DFT results

tetragonal (P42/nmc) ZrO$_2$ co-doped with 6.25 at.% Ga and 6.25 at.% V (cation basis), σ = 0, single SQS configuration, Zr$_{28}$Ga$_2$V$_2$O$_{64}$ by DFT (LDA) (remark: the same calculation in r2SCAN+rVV10 missed its lab check; the tetragonal cell is distorted, and is tetragonal only on average) => energy relative to the monoclinic phase -4.1 meV per formula unit